Calculated properties

With GGA-PBEsol, we obtain for a (112̄0)-oriented surface of dirubidium oxide (Rb₂O) (R3̄m) (10.7 Å thick film) a work function of 2.2 eV. With rev-vdW-DF2, we obtain for a neutral Sb-on-Bi antisite (site 2 of 2) in GeBi2Sb2Te7 (P3m1) (36-atom cell) a mean outward shift of the defect site's first shell of neighbours of -0.048 Å and a largest shift of a host atom of 0.069 Å. Calculations on CdMgTe₂(112̄0) (P3m1) (4.6 Å thick film) with r²SCAN yield an ionization potential of 6.1 eV. Calculations on an isolated sheet of zirconium(IV) molybdate (ZrMo₂O₈) (P3̄m1) (1 monolayer) with PBE+D3(BJ) yield an electron effective mass of 0.67 m_e. Calculations on GeNi₂Si(010) (Pmc2₁) (5.6 Å thick film) with GGA-PBE yield a work function of 4.4 eV. Calculations on As₃PSn₄ (Pm3̄m) with SevenNet-0 (machine-learned potential) yield a transverse speed of sound in a polycrystal of 2.089 km/s and an elastic Debye temperature of 239.4 K. Calculations on AuCoGeSi(100) (Pmn2₁) (3.6 Å thick film) with GGA-PBE yield a calculated band gap of 0.0 eV. When Pt (Fm-3m) is measured, the vacancy formation energy is 30 kcal/mol (average of experimental values). Calculations on a neutral Pt vacancy in Pt (Fm-3m) (27-atom cell, from the pure elements) with RPBE (remark: doubtful: it includes the strain energy of another functional's geometry) yield a formation energy of 0.5 eV. With GGA-PBE, we obtain for C₂NbTa(112̄0) (P6̄m2) (11.0 Å thick film) (remark: doubtful: it includes the strain energy of another functional's geometry) a surface energy of 2.3 J/m2. Calculations on SSeZn₂(112̄0) (P3m1) (9.9 Å thick film) with HSE06+D3(BJ)-ATM yield a calculated smallest direct gap of 3.153 eV. With GGA-PBE, we obtain for CN₂Nb₃(010) (Immm) (8.9 Å thick film) a calculated band gap of 0.0 eV. Calculations on the (11-20) surface of MgRuN2 (R3m) (8.2 Å film) with GGA-PBE yield a surface energy of 0.5 J/m2.